Calculated properties

transition-state theory on rev-vdW-DF2//r2SCAN+rVV10 predicts that the reaction MoCl5 → MoCl4* + Cl* on amorphous HfO2 with 6.7 F per nm² (1.19 nm² cell, gas at 10 Pa) (remark: this method missed its lab check on sticking probabilities; a lower path may exist; one patch of a glass that a learned potential made; the product can fall back, so it assumes a further step that takes 1 s; the slab has a lower form) has a log₁₀ of the net reaction rate per surface site (s⁻¹) at 150 °C, side reactions ignored of 4.1, a log₁₀ of the net reaction rate per surface site (s⁻¹) at 250 °C, side reactions ignored of 2.1, a log₁₀ of the net reaction rate per surface site (s⁻¹) at 350 °C, side reactions ignored of -0.4 and a log₁₀ of the net reaction rate per surface site (s⁻¹) at 450 °C, side reactions ignored of -2.2. transition-state theory on r2SCAN+rVV10 predicts that H2O adsorbed on a full inhibitor layer of N,N-dimethylaniline (bound by PhNMe2 → C8H10N* + ½ H2; 1.9 per nm²) on clean Ru(0001) surface (at a gas pressure of 10 Pa, in a 1.57 nm² simulation cell) (remark: this method missed its lab check on layers' densities and losses) has a log10(equilibrium coverage) of the molecularly adsorbed species at 250 °C, as a fraction of sites and with reactions neglected of -6.1.